Simulation summary

## monoclinic hafnium oxide (P2₁/c), C–vacancy defect pair (C_O–V_O), charge +1, spin 1/2, on the O site with 4 Hf at a mean 2.20 Å and the O site with 3 Hf at a mean 2.08 Å, about C1 symmetry, nucleus: O with 3 Hf at 2.05 to 2.12 Å, 4.4 Å from the atom with the most spin
PBEsol on HSE06 geometries results
remark: this charge is never the stable one
isotropic ¹⁷O hyperfine coupling a: -9.63 MHz
axial ¹⁷O hyperfine coupling b (A∥ = a + 2b): -3.33 MHz
quadrupole coupling eQVzz/h of ¹⁷O: -0.96 MHz
net spin on the atom (in its Voronoi cell): 0.021 electrons

## α-alumina, Al-site La (La_Al), charge +2, spin 1, about C1 symmetry, nucleus: O with 4 Al at 1.86 to 1.99 Å, 2.57 Å from the atom with the most spin
r2SCAN on HSE06 geometries results
remark: in a test radical the isotropic part was over 25% off the all-electron value
isotropic ¹⁷O hyperfine coupling a: -3.35 MHz
axial ¹⁷O hyperfine coupling b (A∥ = a + 2b): -4.02 MHz

## α-quartz SiO2 (P3221), interstitial Ag, charge 0, spin 1/2, about C2 symmetry, nucleus: O with 2 Si at 1.62 to 1.63 Å, 2.96 Å from the atom with the most spin, mean of 2 alike
DD-PBE0 on HSE06 geometries results
remark: this charge is never the stable one
isotropic ¹⁷O hyperfine coupling a: -11.3 MHz
axial ¹⁷O hyperfine coupling b (A∥ = a + 2b): -0.74 MHz
quadrupole coupling eQVzz/h of ¹⁷O: -5.42 MHz
net spin on the atom (in its Voronoi cell): 0.010 electrons

## IGZO (P2/m), Li–N defect pair (Li_Zn–N_O), Ga and Zn ordered in rows, charge +1, spin 1/2, on the O site with 2 Ga and 2 Zn at a mean 2.03 Å, about C1 symmetry, nucleus: O with 2 Ga at 1.89 to 1.90 Å, 1 Li at 2.00 Å and 1 Zn at 2.21 Å, 3.35 Å from the atom with the most spin
DD-PBE0 on HSE06 geometries results
remark: this charge is never the stable one
isotropic ¹⁷O hyperfine coupling a: -6.27 MHz
axial ¹⁷O hyperfine coupling b (A∥ = a + 2b): -2.57 MHz
quadrupole coupling eQVzz/h of ¹⁷O: 4.50 MHz
net spin on the atom (in its Voronoi cell): 0.014 electrons